First-principles data

When a neutral Ni vacancy in NiAu7 (Fm-3m) (32-atom cell, Ni-rich) is calculated with HSE06 (remark: doubtful: it includes the strain energy of another functional's geometry), the defect formation energy is 0.0 eV.
When a v_Co⁰ center (next to 9 Co and 3 Ni) in Ni3Co4 (P6_3/m) (Ni-rich environment, 28 atoms per supercell) is calculated with MACE-MPA-0 (machine-learned potential), the defect formation energy is 1.7 eV.
We ran r2SCAN+D3(BJ) on a S_Se⁰ center (site 2 of 5) in Ga5In3Se5S3 (P3m1) (supercell size: 64 atoms, reference: pure elements) and found that its defect formation energy is -0.2 eV.
We ran r2SCAN on a v_P⁰ center (site 1 of 3) in AlGa5N3P3 (Cm) (supercell size: 36 atoms, reference: pure elements) and found that its defect formation energy is 2.8 eV.
When a v_Y⁰ center in Zn4YCa (Immm) (supercell size: 24 atoms, reference: pure elements) is calculated with PBEsol, the defect formation energy is 3.1 eV.
When a Mg_In⁰ center in AlIn2Mg9 (P4/mmm) (supercell size: 48 atoms, reference: pure elements) is calculated with PBEsol, the defect formation energy is 0.5 eV.
When a Co_Pt⁰ center (site 4 of 4) in Ni3Pt4CoSi8 (Pm) (supercell size: 32 atoms, reference: pure elements) is calculated with r2SCAN, the defect formation energy is 0.5 eV.
We ran PBEsol on a v_Pt⁰ center in BiPd8Pt2 (P-1) (supercell size: 33 atoms, reference: pure elements) and found that its defect formation energy is 1.6 eV.
We ran r2SCAN on an Au_i⁰ center in AuTi3C (Pm-3m) (supercell size: 40 atoms, reference: pure elements) and found that its defect formation energy is 3.5 eV.
We ran PBEsol on a v_Ir⁰ center (site 3 of 3) in Sn3Ir4La2Ge (P-4m2) (supercell size: 30 atoms, reference: pure elements) and found that its defect formation energy is 0.5 eV.
When an O_i⁰ center in Co3IrSi2 (Pmc2_1) (supercell size: 24 atoms, reference: pure elements) is calculated with PBEsol, the defect formation energy is 2.1 eV.
We ran r2SCAN+SOC on a C_i⁰ center in InZn2Y2 (P4/mbm) (supercell size: 30 atoms, reference: pure elements) (remark: doubtful: it includes the strain energy of another functional's geometry) and found that its defect formation energy is 0.9 eV.
When a Va_Ti⁰ center in NiV2TiSi2 (R-3m) (supercell size: 24 atoms, reference: pure elements) is calculated with optB88-vdW (remark: doubtful: it includes the strain energy of another functional's geometry), the defect formation energy is 3.6 eV.
When a neutral Ru-on-Zn antisite in Hf4Ru5Zn (P4/mmm) (40-atom cell, from the pure elements) is calculated with optPBE-vdW (remark: doubtful: it includes the strain energy of another functional's geometry), the defect formation energy is 1.3 eV.
We ran PET-MAD-S 1.6 (machine-learned potential) on a v_C⁰ center (next to 1 Mo and 5 Zr) in MoZr3C2N2 (P1) (supercell size: 32 atoms, reference: pure elements) and found that its defect formation energy is 1.6 eV.
When a v_H⁰ center in a sheet of YHBrI (supercell size: 36 atoms, reference: pure elements) is calculated with MACE-MPA-0 (machine-learned potential), the defect formation energy is 0.8 eV.
When a neutral Co vacancy in B2 ZrCo (Pm-3m) (32-atom cell, Zr-rich) is calculated with MACE-MPA-0 (machine-learned potential) (remark: not the ground state), the defect formation energy is 0.6 eV.
When a Zn_Ru⁰ center in Zn2RuZr3 (P-3m1) (supercell size: 36 atoms, reference: pure elements) is calculated with HSE06 (remark: doubtful: it includes the strain energy of another functional's geometry), the defect formation energy is 0.8 eV.
When a v_In⁰ center (site 4 of 4) in AlIn2PAs2 (P1) (supercell size: 24 atoms, reference: pure elements) is calculated with HSE06 (remark: doubtful: it includes the strain energy of another functional's geometry), the defect formation energy is 4.6 eV.
When a Co_V⁰ center in Co2VMg (P4/mmm) (supercell size: 32 atoms, reference: pure elements) is calculated with PBEsol, the defect formation energy is 0.9 eV.
When an In_Sb⁰ center (site 6 of 6) in Al4GaInSb6 (Pm) (supercell size: 48 atoms, reference: pure elements) is calculated with PBEsol (remark: doubtful), the defect formation energy is 1.5 eV.
When a v_Bi⁰ center (5-fold site) in a sheet of Bi2Te3 (Bi-rich environment, 30 atoms per supercell) is calculated with r2SCAN+D3(BJ) (remark: doubtful: it includes the strain energy of another functional's geometry), the defect formation energy is 1.9 eV.
When a neutral As vacancy (site 4 of 6) in GaAl6As6Sb (Cm) (42-atom cell, from the pure elements) is calculated with PET-OMat-S+D3(BJ) (machine-learned potential), the defect formation energy is 3.3 eV.
When a neutral W vacancy (site 1 of 2) in WMo (P4/nmm) (32-atom cell, W-rich) is calculated with HSE06 (remark: doubtful: it includes the strain energy of another functional's geometry), the defect formation energy is 4.0 eV.
When a Hf_Ti⁰ center in Ti2HfMgO7 (C2) (supercell size: 33 atoms, reference: pure elements) is calculated with SevenNet-l3i5 (machine-learned potential), the defect formation energy is -0.8 eV.
When a Zn_Hf⁰ center in ZnCuHf4 (P4/mcc) (supercell size: 24 atoms, reference: pure elements) is calculated with r2SCAN+D3(BJ), the defect formation energy is 0.5 eV.
When a Cu_Al⁰ center (8-fold site) in Al2Cu4TiSc (P4/mmm) (supercell size: 32 atoms, reference: pure elements) is calculated with HSE06 (remark: doubtful: it includes the strain energy of another functional's geometry), the defect formation energy is 1.0 eV.
We ran r2SCAN+D4 on a v_Cu⁰ center in CuBaO2 (P4/mmm) (supercell size: 32 atoms, reference: pure elements) and found that its defect formation energy is 1.4 eV.
We ran PBEsol on a Pt_i⁰ center in SnPt6Ba2Ge (C2/m) (supercell size: 30 atoms, reference: pure elements) and found that its defect formation energy is 0.3 eV.
We ran r2SCAN+rVV10+SOC on a Zn_Ge⁰ center (site 1 of 3) in SnZn3Sr2Ge4 (P-4m2) (supercell size: 30 atoms, reference: pure elements) (remark: doubtful) and found that its defect formation energy is 0.3 eV.
We ran r2SCAN on a neutral Hf vacancy in CaHf2Ni9 (R-3m) (36-atom cell, from the pure elements) and found that its defect formation energy is 2.8 eV.
We ran r2SCAN+D4 on a neutral P vacancy in Al6PAs3Sb2 (P3m1) (48-atom cell, from the pure elements) and found that its defect formation energy is 3.9 eV.